Calculated properties

compound & space group & functional & polycrystalline shear modulus in the Voigt-Reuss-Hill approximation [GPa] & E_Hill [GPa] & elastic modulus C11 [GPa] & elastic modulus C12 [GPa] & elastic modulus C13 [GPa] \\
\hline
AsIn₄P₂Sb & No. 111 & DFT-r2SCAN & 29.07 & 74.75 & 84.08 & 45.25 & 45.02 \\